First-principles data

Q: What does DD-RSH-CAM give for cobalt replacing barium in rhombohedral BaO₃Ti?
A: The nearest-neighbour Co–O distance, charge state +3 is 1.90 angstrom, the Co displacement from the ideal lattice site, charge state +3 is 1.28 angstrom, the nearest-neighbour Co–O distance, charge state 0 is 2.04 angstrom, the Co displacement from the ideal lattice site, charge state 0 is 1.12 angstrom, the nearest-neighbour Co–O distance, charge state -1 is 2.00 angstrom and the Co displacement from the ideal lattice site, charge state -1 is 0.96 angstrom.

Q: What does r2SCAN give for cobalt replacing hafnium in ordered Hf₀.₅Zr₀.₅O₂ (Cmmm, no. 65)?
A: The nearest-neighbour Co–O distance, charge state +2 is 1.89 angstrom, the Co displacement from the ideal lattice site, charge state +2 is 0.00 angstrom, the nearest-neighbour Co–O distance, charge state 0 is 1.93 angstrom, the Co displacement from the ideal lattice site, charge state 0 is 0.00 angstrom, the nearest-neighbour Co–O distance, charge state -3 is 2.11 angstrom and the Co displacement from the ideal lattice site, charge state -3 is 0.00 angstrom.